Calculated properties

compound & space group & case & theory & remark & result \\
\hline
gas-phase protolysis Ti(CH3)2Cp2 + N2H4 → Ti(NH2NH)(CH3)2Cp + CpH & - & - & ωB97X-D3(BJ) & - & molar activation entropy from infinitely separated reactants along the singlet reaction path at 1 bar and 298 K -146.7 J/(mol K); zero-point energy correction to the activation enthalpy from separated reactants (singlet pathway) -17.7 kJ/mol \\
rearranged, initially bare monoclinic ZrO$_2$(001) surface at an adsorbed HCl coverage of 0.9 nm⁻² & - & A = 1.07 nm² per surface cell & RPBE//r2SCAN+rVV10 & - & E$_{vac}$(modified) − E$_{vac}$(unmodified), each relative to the potential deep in the slab -0.23 eV \\
the aqueous cleavage of the B-O bond of B(OH)F-OSi(OH)3 (a cluster model of borosilicate glass) by water (helped by H3PO4) & - & 3 further explicit waters, etchant at 1 mol/L, a second alternative to the lowest path found, associative path & LC-ωPBE-D3(BJ)/SMD//B3LYP-D4 & this method missed its lab check & maximum Gibbs energy rise from the reactants or any minimum to a later transition state at 25 °C 62.4 kJ/mol \\
N_O defect near the interface between amorphous SiO$_2$ and the amorphous InGaZnO$_4$ beneath it & - & 0.8 Å from interface 1 in a-InGaZnO$_4$, coordinated by 1 Ga, 1 In and 1 Si & r2SCAN & one site in one model; includes a wider rearrangement of the stack; not converged with the cell's size; an unsure charge correction; the same calculation in HSE06 missed its lab check & effective U for charge state +4 -0.84 eV; effective U for charge state +3 0.42 eV \\
wurtzite aluminum nitride & P6$_3$mc & Sc atom occupying an Al lattice site next to a Be atom occupying an Al lattice site, charge 0, spin 1/2, about C1 symmetry, nucleus: N with 3 Al at 1.88 to 1.89 Å, with the most spin & DD-PBE0 on HSE06 geometries & - & isotropic hyperfine parameter A$_{iso}$ of ¹⁴N 22.3 MHz; nitrogen-14 anisotropic hyperfine parameter (A∥ − a)/2 35.5 MHz; ¹⁴N quadrupole coupling constant e²qQ/h 5.68 MHz; net unpaired spin inside the atomic Voronoi polyhedron 0.768 electrons \\
Be-doped antipolar orthorhombic Pbca HfO$_2$ with 3.12% Be on the cation sites and 1.56% charge-compensating O vacancies on the O sites & - & epitaxially strained to the (111) plane of the polar phase at +2% biaxial strain, in its own lowest-energy orientation, single Hf$_{31}$BeO$_{63}$ SQS & LDA & not checked against measurements & energy difference from the polar Pca2_1 film, E − E$_{film}$(Pca2_1) 1.6 meV per formula unit \\
sapphire (alumina) & - & La atom occupying an Al lattice site next to a Cl atom occupying an O lattice site, charge 0, spin 1/2, about C1 symmetry, nucleus: Al with 5 O at 1.79 to 1.95 Å and 1 Cl at 2.25 Å, 3.4 Å from the atom with the most spin & r2SCAN on HSE06 geometries & this charge is never the stable one; the isotropic part lacks core polarization & ²⁷Al isotropic hyperfine coupling constant 61.2 MHz; ²⁷Al anisotropic hyperfine constant b (A∥ = a + 2b) 1.15 MHz \\
cubic Al$_4$Sb$_3$As & P$\bar{4}$3m & Ir atom occupying an Al lattice site, alloy with ordered site occupancies & r2SCAN+rVV10 with HSE06 band edges & spin-orbit coupling matters here, and is left out; less sure for a partly filled d or f shell; a lower state may be missing & (+/0) defect level above the top of the valence band 0.53 eV; (+/0) defect level below the bottom of the conduction band 0.90 eV; (0/-) defect level above the top of the valence band 1.16 eV; (0/-) defect level below the bottom of the conduction band 0.26 eV \\
atomic H adsorbed on Ir(111) precovered with 2.5 hfac per nm² & - & 1.61 nm² cell, hfac: hexafluoroacetylacetonate & RPBE//rev-vdW-DF2 & the same calculation in rev-vdW-DF2 missed its lab check on clean surfaces & reaction energy of formation from gaseous H$_2$ -0.25 eV \\
zinc-blende boron nitride & - & Si atom occupying a B lattice site next to a S atom occupying a N lattice site, global-minimum configuration found for each charge state & r2SCAN & the pair may not be bound; not checked against measurements & (+/0) defect level above the top of the valence band 4.15 eV; pressure coefficient of ε(+1/0) − E$_V$ 13 meV/GPa; pressure coefficient of the (+1/0) transition level relative to the conduction band, as depth below the CBM -10 meV/GPa \\
Si diffusion along the Σ19 (116)[1-10] symmetric tilt grain boundary in bcc W & - & - & PBEsol & the same calculation in r2SCAN missed its lab check; may depend on the cell's width & energy barrier for Si interstitial or interstitialcy migration along [33$\bar{1}$] 4.58 eV \\
amorphous Si3N4 with 4.3 F and 4.3 NH per nm² & - & surface N atom (bonded to H and Si, and to C of the adsorbate; 0.2 Å below the adsorbate-free surface's top heavy atom) beside reacted CO (inserted into a surface Si-N bond), coverage 0.86 per nm² & HSE06 ΔSCF on r2SCAN+rVV10 geometries & its lab check passed, but had no case like this; one small patch, and a learned potential made the glass; the surface is metastable, as it has a lower form; other products may be lower & N 1s binding energy (referenced to the vacuum level of the adsorbate-free surface, calibrated to one measured line) 403.96 eV; N 1s chemical shift referenced to the substrate's own N 1s line 1.05 eV \\
hydroxylated β-Ga2O3(010), with 5.8 terminal OH and 5.8 bridging OH per nm² & - & N atom (in C9H17N2Zr; bonded to 2 C and Zr) of the adsorbed product of the step O-H* + ZrCp(NMe2)3 → O-Zr(C5H5)(NMe2)2* + HNMe2, coverage 0.73 per nm² & r2SCAN ΔSCF on r2SCAN+rVV10 geometries & its lab check passed, but had no case like this; the product may have lower forms & N 1s binding energy (referenced to the vacuum level of the adsorbate-free surface, calibrated to one measured line) 402.46 eV \\
diffusion of the pair of substitutional Ta and a vacancy on Si sites along the (112)[1-10] symmetric tilt grain boundary in C11b MoSi2 & - & - & PBEsol & not checked against measurements & defect segregation energy, E$_{seg}$, from the MoSi$_2$ bulk to the boundary (negative for attraction) -2.83 eV \\
orthorhombic hafnium oxide (HfO$_2$) & Pca2$_1$ & N atom occupying an O lattice site, O site type: 4 × Hf at mean 2.18 Å, spin polarization 0 μB at q = +7 and 1 μB at q = +6 & r2SCAN & it has rearranged away from the named sites; one charge is never the lowest (negative U); an unsure charge correction; one vibration describes it poorly; a lower structure may be missing; from an extrapolated curve; such values missed their lab check & S (q = +7, from the q = +6 geometry) 42; S (q = +6, from the q = +7 geometry) 180 \\
ZrN & Fm-3m & free-standing 0.45 nm diameter [100] nanowire, 6 atoms per repeat, as Zr3N3, 300 K, current along the wire & PBEsol + non-self-consistent spin-orbit coupling on rescaled r2SCAN geometries & not checked against measurements; run without spin, though it may be magnetic & ballistic Landauer conductance 1.44 G₀; Sharvin conductance per unit cross section G$_{Sh}$/A 0.720 ×10¹⁵ S/m²; specific ballistic conductance (G/A) divided by its bulk value 0.684; σ/σ$_{bulk}$ (same constant τ) 0.346 \\